Relaxed structures from a DFT study of an O vacancy near the interface of orthorhombic HfO2(100) on amorphous Al2O3

They can include metastable forms and reference structures, such as a clean host or a free molecule. Learned potentials proposed many of the starting structures, and made any amorphous part.

A periodic cell (Al54Hf50O180, charge +1, net moment 1 μB), relaxed in r2SCAN:
284
Lattice="11.2608 0 0 0.0512 11.2991 0 0 0 24.4026" pbc="T T T"
O 7.099 3.94 0.009
O 6.259 1.519 0.077
O 1.368 3.392 0.143
O 8.581 6.139 0.132
O 3.622 8.156 0.122
O 7.488 8.843 0.09
O 4.511 10.727 0.111
O 4.708 4.501 0.235
O 10.094 9.989 0.393
O 11.092 6.419 0.506
O 1.832 10.944 0.539
O 9.03 2.198 0.554
Hf 1.916 1.665 1.121
Hf 8.839 4.251 1.127
Hf 4.144 6.386 1.071
Hf 6.34 11.067 1.13
Hf 11.093 8.26 1.245
Hf 5.534 3.03 1.445
Hf 1.09 5.054 1.412
Hf 7.528 7.232 1.49
Hf 3.244 9.699 1.474
Hf 9.872 0.616 1.558
O 3.789 1.802 1.793
O 8.164 10.915 1.95
O 10.605 4.057 2.082
O 1.567 8.565 2.079
O 5.923 6.174 2.222
O 9.421 7.921 2.394
O 0.453 1.154 2.487
O 7.309 3.402 2.533
O 2.813 5.638 2.524
O 5.069 10.191 2.509
O 6.044 1.201 2.7
O 3.878 7.969 2.727
O 1.649 3.386 2.753
O 8.338 5.673 2.756
O 10.559 10.242 2.862
O 0.396 6.415 3.084
O 7.084 8.547 3.092
O 2.662 10.893 3.15
O 9.394 1.748 3.237
O 4.889 3.925 3.199
Hf 8.804 9.628 3.709
Hf 4.322 0.647 3.762
Hf 11.123 2.89 3.765
Hf 6.591 5.114 3.84
Hf 2.134 7.412 3.788
Hf 7.559 1.84 4.087
Hf 3.075 4.085 4.107
Hf 9.857 6.339 4.064
Hf 5.327 8.608 4.114
Hf 0.82 10.863 4.112
O 3.158 2.021 4.623
O 7.692 11.067 4.615
O 9.96 4.31 4.653
O 5.434 6.57 4.694
O 0.959 8.823 4.654
O 0.149 1.298 5.126
O 2.405 5.821 5.117
O 9.186 8.078 5.064
O 4.674 10.364 5.124
O 6.912 3.537 5.169
O 5.775 1.302 5.348
O 1.302 3.549 5.374
O 8.063 5.814 5.35
O 3.552 8.092 5.367
O 10.322 10.332 5.415
O 8.787 2.021 5.838
O 4.316 4.28 5.837
O 11.071 6.546 5.807
O 6.596 8.824 5.813
O 2.081 11.059 5.848
Hf 1.935 1.8 6.402
Hf 8.708 4.079 6.4
Hf 4.211 6.341 6.402
Hf 10.966 8.601 6.387
Hf 6.484 10.87 6.384
Hf 9.942 0.615 6.723
Hf 5.473 2.866 6.741
Hf 0.958 5.126 6.719
Hf 7.739 7.389 6.711
Hf 3.249 9.661 6.744
O 6.054 6.223 7.245
O 3.764 1.696 7.285
O 10.531 3.953 7.287
O 1.527 8.536 7.285
O 8.283 10.765 7.296
O 0.469 1.109 7.728
O 2.736 5.637 7.699
O 9.505 7.92 7.742
O 7.247 3.402 7.755
O 5.051 10.162 7.784
O 6.128 1.139 8.004
O 1.607 3.371 8.024
O 8.423 5.643 7.961
O 3.893 7.913 7.974
O 10.618 10.155 8.003
O 0.388 6.252 8.448
O 9.374 1.742 8.485
O 4.891 3.955 8.482
O 7.16 8.463 8.457
O 2.696 10.743 8.505
Hf 4.376 0.575 9.03
Hf 11.066 2.849 9.033
Hf 6.602 5.134 8.998
Hf 2.12 7.356 8.99
Hf 8.826 9.674 9.056
Hf 9.848 6.361 9.341
Hf 0.827 10.77 9.292
Hf 7.572 1.839 9.411
Hf 3.088 3.994 9.353
Hf 5.371 8.541 9.39
O 5.34 6.494 9.809
O 3.169 1.946 9.909
O 0.925 8.754 9.902
O 10.011 4.329 9.976
O 7.68 11.108 9.95
O 2.421 5.719 10.224
O 0.175 1.194 10.29
O 6.954 3.574 10.351
O 9.256 8.089 10.393
O 8.018 5.858 10.516
O 4.715 10.304 10.485
O 3.502 8.032 10.629
O 10.261 10.386 10.599
O 5.705 1.332 10.675
O 1.291 3.462 10.696
O 6.724 8.851 11.006
O 8.827 2.018 11.159
O 4.318 4.226 11.201
O 11.054 6.578 11.181
O 2.076 10.878 11.175
Hf 1.863 1.557 11.499
Hf 8.584 4.147 11.634
Hf 4.077 6.261 11.6
Hf 11.008 8.711 11.626
Hf 6.484 10.822 11.678
Hf 0.791 5.027 11.889
Hf 7.843 7.389 11.939
Hf 9.961 0.608 12.145
Hf 3.373 9.516 12.082
Hf 5.325 2.744 12.174
O 5.88 6.78 12.322
O 10.393 4.077 12.637
O 3.405 1.951 12.714
O 2.361 5.887 12.715
O 8.383 10.627 12.661
O 1.484 8.498 12.755
O 0.394 1.614 12.913
O 7.082 3.4 12.947
O 8.308 5.689 13.074
O 9.641 8.058 13.101
O 11.043 10.306 13.087
O 6.108 0.94 13.174
O 5.186 9.793 13.155
O 3.797 7.69 13.387
O 7.356 8.216 13.82
O 9.378 1.932 13.903
Al 10.917 2.943 13.93
O 1.36 3.844 13.88
Al 5.599 7.756 13.863
O 2.841 10.419 13.864
Al 2.096 7.136 14.012
Al 8.64 9.479 14.047
Al 2.888 2.873 14.144
O 4.411 3.773 14.088
Al 1.176 9.889 14.162
Al 7.874 2.714 14.343
O 0.314 6.332 14.418
Al 7.655 5.726 14.712
Al 10.146 7.328 14.708
Al 6.366 0.347 14.803
O 5.905 6.062 14.774
Al 4.187 9.929 14.965
Al 4.462 5.134 15.166
O 7.753 10.534 15.231
O 2.752 5.792 15.334
O 1.56 8.394 15.258
O 8.04 4.13 15.401
Al 0.966 4.931 15.372
O 5.225 8.496 15.448
O 9.988 9.022 15.381
O 6.928 1.832 15.489
O 2.361 2.1 15.532
O 10.757 3.847 15.564
O 0.755 10.954 15.604
O 8.898 6.568 15.715
O 5.039 11.294 15.773
Al 1.667 0.897 16.48
O 3.198 9.928 16.482
Al 9.325 3.993 16.627
Al 10.965 9.936 16.562
O 4.431 4.841 16.92
Al 6.081 8.112 16.945
Al 2.196 8.613 16.912
Al 8.173 10.273 16.925
Al 7.276 1.99 17.179
O 9.027 2.334 17.241
O 1.152 5.208 17.194
O 7.816 8.601 17.288
Al 2.91 5.635 17.429
O 6.612 6.434 17.394
O 9.771 10.872 17.434
Al 4.322 10.965 17.452
Al 8.514 6.865 17.628
O 7.264 0.298 17.743
O 0.48 1.402 17.719
O 3.072 7.357 17.737
O 2.79 0.653 17.843
O 0.714 9.149 17.789
Al 5.912 4.841 17.889
O 5.299 9.377 17.863
O 6.405 3.188 17.979
O 8.909 5.059 17.976
Al 10.078 1.225 18.14
O 10.278 7.125 18.23
Al 0.211 5.825 18.572
O 5.023 0.236 19.006
Al 1.637 1.092 19.15
O 3.082 5.33 19.263
Al 11.296 8.315 19.272
Al 6.866 0.076 19.451
O 1.194 6.976 19.479
Al 4.938 9.209 19.543
O 10.11 2.065 19.742
O 1.639 2.838 19.724
O 10.783 4.702 19.742
O 5.818 4.954 19.654
O 7.919 6.818 19.698
Al 3.029 7.219 19.717
O 4.931 7.471 19.84
O 3.169 9.183 19.802
Al 8.978 5.11 19.921
O 0.517 11.156 19.971
O 8.673 0.129 20.091
O 9.78 8.878 20.105
Al 3.02 3.87 20.205
O 4.413 2.825 20.261
O 8.075 3.667 20.318
Al 6.252 6.47 20.319
O 6.394 9.908 20.294
Al 4.426 1.08 20.417
O 6.732 1.604 20.357
Al 0.041 3.167 20.382
Al 6.223 3.367 20.382
O 2.742 0.564 20.508
Al 8.527 1.931 20.636
Al 2.035 10.22 20.734
Al 10.195 10.553 20.654
O 0.808 8.916 20.967
Al 8.857 7.675 21.082
O 9.266 5.975 21.525
O 3.006 7.151 21.8
O 4.994 0.297 21.946
O 2.52 4.252 21.917
Al 6.289 10.236 22.019
O 0.181 2.724 22.094
O 6.403 6.291 22.064
O 7.761 8.766 22.063
O 6.141 3.548 22.225
O 8.651 2.003 22.423
O 0.48 6.264 22.419
Al 0.341 8.022 22.384
O 2.764 10.075 22.416
O 10.239 10.51 22.422
O 5.266 8.867 22.516
Al 2.148 5.846 22.637
Al 3.563 8.522 22.796
Al 1.766 2.946 22.877
O 9.875 7.912 22.862
Al 3.652 0.138 23.112
Al 6.568 7.805 23.101
Al 10.02 5.962 23.246
Al 7.171 2.514 23.298
O 2.733 1.595 23.399
Al 10.126 2.443 23.421
Al 6.038 5.003 23.375
Al 8.985 9.424 23.39
O 9.966 4.207 23.74
O 0.847 8.859 23.821
Al 0.311 10.615 23.815
O 11.126 1.068 24.202
O 5.927 6.726 24.334
O 2.442 5.818 24.365

A periodic cell (Al54Hf50O180, charge +2), relaxed in r2SCAN:
284
Lattice="11.2608 0 0 0.0512 11.2991 0 0 0 24.4026" pbc="T T T"
O 7.1 3.937 0.022
O 6.304 1.471 0.057
O 1.378 3.363 0.128
O 8.569 6.153 0.109
O 3.618 8.145 0.135
O 7.51 8.9 0.067
O 4.567 10.694 0.119
O 4.725 4.518 0.233
O 10.124 9.953 0.422
O 11.077 6.39 0.486
O 1.86 10.927 0.529
O 9.049 2.199 0.567
Hf 1.931 1.65 1.123
Hf 8.848 4.25 1.131
Hf 4.145 6.383 1.086
Hf 11.113 8.203 1.281
Hf 6.317 11.108 1.252
Hf 5.536 3.043 1.45
Hf 1.098 5.035 1.403
Hf 7.537 7.24 1.509
Hf 3.257 9.697 1.491
Hf 9.89 0.619 1.579
O 3.811 1.795 1.77
O 8.17 10.928 1.941
O 10.614 4.058 2.079
O 1.583 8.584 2.086
O 5.933 6.184 2.228
O 9.415 7.933 2.401
O 0.468 1.158 2.493
O 7.315 3.405 2.536
O 2.804 5.647 2.526
O 5.046 10.208 2.562
O 6.034 1.225 2.734
O 1.659 3.388 2.745
O 8.342 5.683 2.747
O 3.888 7.971 2.733
O 10.548 10.264 2.887
O 0.384 6.465 3.041
O 7.073 8.577 3.073
O 9.404 1.758 3.243
O 4.886 3.938 3.18
O 2.657 10.911 3.15
Hf 8.807 9.635 3.734
Hf 4.307 0.651 3.809
Hf 11.133 2.895 3.773
Hf 6.596 5.12 3.847
Hf 2.139 7.425 3.797
Hf 7.576 1.853 4.112
Hf 3.074 4.098 4.114
Hf 9.86 6.344 4.074
Hf 5.33 8.61 4.139
Hf 0.821 10.87 4.127
O 3.152 2.038 4.627
O 9.962 4.318 4.647
O 7.69 11.081 4.615
O 5.439 6.575 4.698
O 0.961 8.832 4.658
O 0.147 1.306 5.134
O 2.4 5.83 5.114
O 9.185 8.082 5.067
O 4.67 10.37 5.149
O 6.91 3.546 5.173
O 8.066 5.82 5.346
O 5.776 1.309 5.361
O 1.302 3.559 5.371
O 3.554 8.098 5.37
O 10.32 10.336 5.428
O 8.789 2.031 5.844
O 4.319 4.289 5.83
O 11.077 6.552 5.796
O 6.607 8.835 5.81
O 2.087 11.073 5.85
Hf 1.929 1.812 6.416
Hf 8.708 4.09 6.411
Hf 4.21 6.346 6.412
Hf 10.967 8.607 6.398
Hf 6.483 10.881 6.402
Hf 9.943 0.62 6.737
Hf 0.957 5.132 6.727
Hf 7.739 7.393 6.72
Hf 5.47 2.875 6.752
Hf 3.247 9.669 6.759
O 6.055 6.228 7.244
O 3.761 1.705 7.286
O 10.531 3.96 7.286
O 1.526 8.543 7.287
O 8.283 10.774 7.3
O 0.47 1.114 7.736
O 2.735 5.642 7.699
O 9.506 7.925 7.744
O 7.248 3.409 7.758
O 5.053 10.167 7.793
O 6.125 1.147 8.008
O 1.603 3.378 8.025
O 8.422 5.65 7.961
O 3.891 7.918 7.974
O 10.615 10.161 8.009
O 0.385 6.261 8.444
O 9.373 1.75 8.488
O 4.888 3.964 8.482
O 7.159 8.469 8.455
O 2.694 10.75 8.507
Hf 4.373 0.582 9.038
Hf 11.063 2.855 9.042
Hf 6.6 5.141 9.004
Hf 2.118 7.362 8.994
Hf 8.824 9.681 9.064
Hf 9.848 6.367 9.347
Hf 0.825 10.778 9.302
Hf 7.57 1.847 9.418
Hf 3.086 3.998 9.361
Hf 5.37 8.547 9.394
O 5.335 6.499 9.806
O 3.161 1.951 9.91
O 0.922 8.759 9.903
O 7.676 11.116 9.95
O 10.008 4.336 9.976
O 2.413 5.725 10.225
O 0.167 1.203 10.296
O 6.948 3.582 10.354
O 9.253 8.096 10.395
O 8.015 5.865 10.516
O 4.709 10.31 10.483
O 3.497 8.037 10.623
O 10.258 10.392 10.601
O 5.699 1.339 10.675
O 1.287 3.468 10.699
O 6.723 8.858 11.003
O 8.821 2.026 11.161
O 4.312 4.232 11.197
O 11.05 6.584 11.18
O 2.066 10.886 11.173
Hf 1.857 1.565 11.507
Hf 8.579 4.154 11.637
Hf 4.07 6.265 11.599
Hf 11.004 8.717 11.628
Hf 6.479 10.83 11.678
Hf 0.785 5.033 11.892
Hf 7.842 7.395 11.938
Hf 9.955 0.616 12.146
Hf 3.364 9.522 12.073
Hf 5.321 2.754 12.176
O 5.878 6.784 12.313
O 10.39 4.083 12.636
O 3.403 1.958 12.716
O 2.358 5.886 12.72
O 8.378 10.631 12.654
O 1.478 8.504 12.753
O 0.387 1.618 12.919
O 7.076 3.414 12.947
O 8.309 5.698 13.074
O 9.64 8.065 13.107
O 5.178 9.8 13.142
O 11.031 10.31 13.093
O 6.113 0.951 13.171
O 3.789 7.696 13.373
Al 5.592 7.765 13.841
O 7.354 8.22 13.821
O 9.368 1.944 13.907
Al 10.909 2.95 13.932
O 1.356 3.843 13.889
O 2.832 10.43 13.851
Al 2.09 7.143 14.007
Al 8.642 9.486 14.039
Al 2.889 2.878 14.147
O 4.41 3.782 14.085
Al 1.17 9.898 14.16
Al 7.865 2.728 14.344
O 0.312 6.338 14.415
Al 7.648 5.743 14.708
Al 10.146 7.335 14.714
Al 6.37 0.36 14.798
O 5.9 6.079 14.772
Al 4.182 9.939 14.942
Al 4.464 5.142 15.164
O 7.759 10.549 15.22
O 2.751 5.795 15.342
O 1.549 8.4 15.255
O 8.015 4.146 15.404
Al 0.961 4.937 15.37
O 5.212 8.504 15.417
O 9.978 9.029 15.394
O 6.917 1.847 15.493
O 2.381 2.1 15.54
O 10.743 3.867 15.561
O 0.752 10.963 15.606
O 8.903 6.563 15.724
O 4.986 0.001 15.755
Al 1.683 0.894 16.478
O 3.181 9.943 16.46
Al 9.31 4.033 16.615
Al 10.973 9.937 16.564
O 4.439 4.846 16.921
Al 6.095 8.114 16.889
Al 2.196 8.615 16.905
Al 8.197 10.281 16.904
Al 7.28 2.011 17.178
O 9.031 2.367 17.222
O 1.144 5.202 17.195
O 7.817 8.615 17.272
Al 2.905 5.627 17.415
O 6.609 6.448 17.389
O 9.787 10.887 17.443
Al 4.323 10.975 17.419
Al 8.504 6.881 17.637
O 7.303 0.314 17.733
O 0.508 1.407 17.727
O 3.047 7.348 17.745
O 2.804 0.649 17.846
O 0.712 9.141 17.794
O 5.267 9.362 17.788
Al 5.918 4.851 17.891
O 6.406 3.19 18.011
O 8.872 5.067 17.991
Al 10.098 1.259 18.081
O 10.271 7.108 18.248
Al 0.206 5.802 18.58
O 5.044 0.237 18.968
Al 1.669 1.071 19.164
O 3.067 5.303 19.258
Al 11.295 8.305 19.271
Al 6.865 0.052 19.413
Al 4.875 9.133 19.431
O 1.172 6.951 19.505
O 10.084 1.991 19.736
O 10.772 4.645 19.721
O 5.842 4.962 19.663
O 7.893 6.878 19.697
Al 2.996 7.177 19.722
O 1.638 2.801 19.751
O 4.891 7.43 19.838
O 3.141 9.157 19.783
Al 8.976 5.081 19.909
O 0.547 11.163 20.015
O 9.786 8.892 20.102
O 6.375 9.799 20.126
O 8.605 0.071 20.196
Al 3.014 3.847 20.209
O 4.421 2.818 20.279
O 8.086 3.629 20.325
Al 6.251 6.484 20.325
Al 4.492 1.071 20.403
O 6.696 1.58 20.353
Al 0.022 3.108 20.373
Al 6.231 3.365 20.365
O 2.809 0.535 20.517
Al 8.504 1.886 20.648
Al 2.049 10.209 20.746
Al 10.202 10.56 20.673
O 0.808 8.91 20.977
Al 8.85 7.698 21.062
O 9.259 5.975 21.485
O 2.98 7.119 21.805
Al 6.207 10.045 21.803
O 5.102 0.194 21.939
O 2.509 4.224 21.919
O 0.17 2.68 22.093
O 6.485 6.348 22.075
O 7.741 8.985 22.083
O 6.162 3.577 22.222
O 8.632 1.952 22.441
O 0.459 6.237 22.415
Al 0.335 7.993 22.371
O 2.797 10.053 22.421
O 5.246 8.794 22.506
O 10.24 10.509 22.451
Al 2.127 5.809 22.642
O 9.832 7.899 22.793
Al 3.532 8.477 22.81
Al 1.773 2.895 22.861
Al 3.709 0.102 23.115
Al 6.596 7.833 23.149
Al 10.002 5.931 23.218
Al 7.173 2.532 23.301
O 2.781 1.565 23.377
Al 10.125 2.417 23.427
Al 6.069 5.03 23.384
Al 9.065 9.398 23.422
O 9.938 4.188 23.716
O 0.832 8.818 23.818
Al 0.337 10.59 23.841
O 11.136 1.045 24.217
O 5.938 6.745 24.349
O 2.441 5.806 24.367

A periodic cell (Al54Hf50O180), relaxed in r2SCAN:
284
Lattice="11.2608 0 0 0.0512 11.2991 0 0 0 24.4026" pbc="T T T"
O 7.099 3.939 0.015
O 6.259 1.524 0.096
O 8.578 6.146 0.145
O 3.622 8.161 0.103
O 4.479 10.744 0.097
O 1.378 3.42 0.162
O 4.692 4.477 0.24
O 7.398 8.831 0.15
O 10.057 10.056 0.357
O 9.007 2.209 0.524
O 11.091 6.466 0.528
O 1.817 10.965 0.541
Hf 6.401 10.971 0.96
Hf 1.904 1.677 1.124
Hf 8.831 4.263 1.127
Hf 4.137 6.377 1.054
Hf 11.062 8.341 1.207
Hf 5.54 2.996 1.45
Hf 1.072 5.077 1.416
Hf 9.851 0.631 1.54
Hf 7.511 7.23 1.487
Hf 3.239 9.698 1.457
O 3.774 1.801 1.807
O 8.16 10.917 1.967
O 10.598 4.048 2.08
O 1.546 8.545 2.063
O 5.911 6.175 2.225
O 9.424 7.917 2.386
O 0.44 1.151 2.485
O 7.309 3.401 2.536
O 2.812 5.628 2.515
O 5.092 10.163 2.457
O 6.047 1.199 2.698
O 3.862 7.961 2.717
O 1.638 3.384 2.76
O 8.337 5.666 2.765
O 10.574 10.22 2.827
O 0.405 6.356 3.129
O 7.099 8.523 3.119
O 2.665 10.872 3.143
O 9.386 1.746 3.233
O 4.891 3.919 3.208
Hf 4.342 0.632 3.717
Hf 8.806 9.627 3.69
Hf 11.117 2.886 3.762
Hf 6.586 5.106 3.834
Hf 2.124 7.399 3.775
Hf 7.539 1.825 4.064
Hf 3.077 4.069 4.098
Hf 9.854 6.335 4.06
Hf 5.322 8.607 4.085
Hf 0.821 10.856 4.093
O 3.169 2.002 4.617
O 0.954 8.813 4.646
O 7.697 11.054 4.622
O 9.96 4.305 4.659
O 5.431 6.563 4.692
O 0.154 1.288 5.118
O 2.411 5.81 5.115
O 9.188 8.076 5.064
O 4.68 10.354 5.103
O 6.912 3.527 5.167
O 5.779 1.289 5.35
O 1.305 3.537 5.377
O 8.06 5.806 5.354
O 3.548 8.085 5.359
O 10.323 10.33 5.396
O 8.79 2.014 5.836
O 4.315 4.269 5.843
O 11.068 6.54 5.818
O 6.584 8.811 5.816
O 2.078 11.044 5.842
Hf 1.944 1.785 6.385
Hf 8.709 4.067 6.392
Hf 4.212 6.333 6.39
Hf 10.966 8.595 6.375
Hf 6.488 10.855 6.371
Hf 9.943 0.609 6.709
Hf 5.477 2.854 6.732
Hf 0.961 5.118 6.711
Hf 7.737 7.383 6.701
Hf 3.252 9.651 6.729
O 6.054 6.214 7.246
O 3.767 1.685 7.285
O 10.533 3.946 7.289
O 1.529 8.526 7.28
O 8.287 10.755 7.293
O 0.471 1.103 7.721
O 2.737 5.63 7.696
O 9.505 7.915 7.739
O 7.249 3.392 7.755
O 5.05 10.155 7.778
O 6.132 1.129 8.005
O 1.612 3.362 8.023
O 8.425 5.634 7.963
O 3.896 7.905 7.971
O 10.624 10.146 7.993
O 9.378 1.731 8.485
O 4.896 3.945 8.485
O 0.392 6.241 8.452
O 7.162 8.457 8.458
O 2.699 10.735 8.5
Hf 4.38 0.564 9.022
Hf 11.071 2.84 9.024
Hf 6.605 5.124 8.993
Hf 2.123 7.346 8.983
Hf 8.832 9.665 9.047
Hf 3.091 3.987 9.347
Hf 9.85 6.353 9.335
Hf 0.831 10.761 9.282
Hf 7.575 1.83 9.407
Hf 5.372 8.534 9.384
O 5.346 6.487 9.812
O 3.178 1.939 9.908
O 0.93 8.746 9.898
O 7.684 11.098 9.95
O 10.017 4.319 9.978
O 2.43 5.711 10.221
O 0.183 1.184 10.286
O 6.96 3.564 10.353
O 9.259 8.08 10.389
O 8.022 5.847 10.518
O 4.721 10.295 10.483
O 3.506 8.025 10.63
O 10.266 10.376 10.591
O 5.71 1.323 10.677
O 1.297 3.454 10.693
O 6.724 8.839 11.008
O 8.833 2.009 11.159
O 4.324 4.217 11.208
O 11.059 6.569 11.181
O 2.086 10.868 11.174
Hf 1.873 1.546 11.492
Hf 8.59 4.138 11.632
Hf 4.083 6.252 11.6
Hf 11.013 8.701 11.62
Hf 6.49 10.811 11.677
Hf 0.795 5.016 11.886
Hf 7.843 7.377 11.938
Hf 9.971 0.6 12.139
Hf 3.382 9.507 12.086
Hf 5.332 2.732 12.177
O 5.884 6.765 12.33
O 10.398 4.066 12.64
O 3.409 1.941 12.719
O 2.362 5.886 12.708
O 8.392 10.621 12.659
O 1.49 8.489 12.755
O 0.406 1.607 12.907
O 7.091 3.387 12.953
O 8.312 5.676 13.078
O 9.641 8.046 13.089
O 11.054 10.297 13.076
O 6.108 0.928 13.173
O 5.192 9.785 13.16
O 3.806 7.681 13.393
O 7.357 8.211 13.813
O 9.395 1.915 13.9
Al 10.931 2.93 13.931
O 1.366 3.846 13.868
Al 5.607 7.741 13.878
O 2.849 10.407 13.869
Al 2.104 7.128 14.014
Al 8.641 9.469 14.044
Al 2.884 2.861 14.146
O 4.411 3.755 14.103
Al 1.181 9.88 14.161
Al 7.896 2.7 14.343
O 0.316 6.323 14.421
Al 7.667 5.696 14.723
Al 10.144 7.316 14.698
Al 6.366 0.336 14.803
O 5.916 6.04 14.781
Al 4.192 9.922 14.978
Al 4.464 5.123 15.172
O 7.746 10.514 15.225
O 2.756 5.787 15.326
O 1.575 8.388 15.258
O 8.082 4.105 15.411
Al 0.973 4.923 15.374
O 9.999 9.011 15.358
O 6.949 1.815 15.48
O 2.316 2.107 15.531
O 5.231 8.485 15.466
O 10.78 3.818 15.575
O 0.756 10.947 15.596
O 8.893 6.571 15.707
O 5.038 11.294 15.777
Al 1.625 0.907 16.491
O 3.21 9.925 16.497
Al 10.958 9.931 16.551
Al 9.354 3.935 16.661
O 4.423 4.841 16.926
Al 2.2 8.617 16.914
Al 8.155 10.258 16.924
Al 6.069 8.107 16.982
Al 7.283 1.974 17.174
O 1.16 5.223 17.194
O 9.029 2.293 17.301
O 7.811 8.585 17.29
Al 2.916 5.65 17.441
O 6.617 6.421 17.403
O 9.753 10.839 17.412
Al 4.319 10.97 17.47
Al 8.524 6.855 17.619
O 7.225 0.28 17.722
O 0.429 1.375 17.736
O 3.101 7.372 17.729
O 2.777 0.671 17.835
O 0.718 9.16 17.78
O 6.406 3.188 17.935
Al 5.907 4.832 17.892
O 5.321 9.395 17.905
O 8.966 5.057 17.969
O 10.281 7.155 18.218
Al 10.032 1.147 18.268
Al 0.215 5.859 18.559
O 5.017 0.254 19.027
Al 1.617 1.124 19.139
O 3.101 5.362 19.269
Al 11.296 8.337 19.269
Al 6.873 0.109 19.448
O 1.215 7.011 19.45
Al 4.997 9.255 19.61
O 1.664 2.882 19.704
O 5.811 4.944 19.652
O 7.944 6.79 19.703
Al 3.057 7.257 19.719
O 10.165 2.163 19.779
O 10.813 4.774 19.772
O 4.972 7.5 19.837
O 3.206 9.212 19.817
O 8.795 0.223 19.898
Al 9.002 5.142 19.936
O 0.51 11.163 19.931
O 9.771 8.888 20.115
Al 3.047 3.901 20.207
O 6.797 1.627 20.348
O 4.426 2.836 20.267
O 8.074 3.717 20.312
Al 6.263 6.459 20.32
Al 4.389 1.094 20.426
Al 0.093 3.245 20.404
Al 6.236 3.373 20.417
O 6.444 9.991 20.373
O 2.708 0.596 20.501
Al 8.574 2.005 20.619
Al 10.214 10.566 20.633
Al 2.036 10.239 20.721
O 0.808 8.937 20.95
Al 8.868 7.669 21.11
O 9.278 5.984 21.561
O 3.018 7.186 21.781
O 4.957 0.36 21.949
O 2.535 4.3 21.913
O 0.223 2.789 22.109
O 6.331 6.246 22.059
O 7.729 8.631 22.066
Al 6.347 10.362 22.146
O 6.159 3.508 22.245
O 8.701 2.059 22.398
O 0.477 6.33 22.426
Al 0.305 8.088 22.389
O 2.745 10.108 22.406
O 10.263 10.565 22.382
O 5.26 8.919 22.497
Al 2.143 5.901 22.626
Al 3.569 8.563 22.78
Al 1.797 3.002 22.9
O 9.862 7.981 22.902
Al 3.63 0.169 23.106
Al 6.508 7.789 23.075
Al 7.217 2.484 23.324
Al 10.023 6.011 23.279
O 2.729 1.63 23.41
Al 10.154 2.488 23.413
Al 6.017 4.97 23.377
Al 8.842 9.553 23.353
O 9.995 4.244 23.765
O 0.845 8.917 23.813
Al 0.286 10.664 23.786
O 11.135 1.116 24.201
O 5.91 6.699 24.326
O 2.431 5.834 24.355
